When an In atom (bonded to 5 O at 2.08 to 2.28 Å) in a-In-Zn-O (cation ratio In:Zn = 2:1) (pristine, quenched model 3) is calculated with LAK on r2SCAN geometries (remark: such values missed their lab check, which had only other elements; a learned potential made the glass), the ¹¹⁵In quadrupolar coupling constant C_Q is 307 MHz.
We ran HSE06 on r2SCAN geometries on an In atom (neighbours O at 2.02, 2.14, 2.23 and 2.36 Å; H at 1.75 Å; nearest metal In at 3.16 Å; 1.75 Å from the defect) at an O vacancy with one H 2.1 Å away (charge -1; as H on metal; the missing O was bonded to 3 In; the metals nearest to the vacant site are In at 1.7 Å, In at 1.8 Å, In at 2.2 Å, In at 3.6 Å and In at 3.9 Å) in amorphous In-Zn oxide (In:Zn = 5:1) (remark: such values missed their lab check, which had only other elements; a learned potential made the glass; the structure isn't a minimum in HSE06; metals trap two of the electrons, and in HSE06 such forms are almost never as stable as charge +1) and found that its ¹¹⁵In quadrupolar coupling constant C_Q is -438 MHz and its quadrupolar asymmetry is 0.67.
We ran LAK on r2SCAN geometries on an In atom (bonded to 6 O; 3.07 Å from the defect) at interstitial H (charge +1; as a hydroxyl; nearest metals In at 2.5 Å, In at 2.5 Å, In at 2.6 Å, In at 2.9 Å and Ga at 3.0 Å) in a-In-Ga-O (cation ratio In:Ga = 2:1) (remark: such values missed their lab check, which had only other elements; a learned potential made the glass) and found that its ¹¹⁵In quadrupolar coupling constant C_Q is 168 MHz.
We ran HSE06 on r2SCAN geometries on an In atom (neighbours O at 2.08, 2.12, 2.25 and 2.27 Å; H at 1.75 Å; nearest metal Ga at 3.28 Å; 1.75 Å from the defect) at an O vacancy with one H 2.9 Å away (charge -1; as H on metal; the missing O was bonded to 1 In and 2 Ga; the metals nearest to the vacant site are Ga at 1.4 Å, Ga at 1.6 Å, In at 2.2 Å, Ga at 2.8 Å and Ga at 3.5 Å) in amorphous indium gallium zinc oxide with an atomic ratio of In:Ga:Zn = 2:3:1 (remark: such values missed their lab check, which had only other elements; a learned potential made the glass; metals trap two of the electrons, and in HSE06 such forms are almost never as stable as charge +1) and found that its ¹¹⁵In quadrupolar coupling constant C_Q is -381 MHz and its quadrupolar asymmetry is 0.08.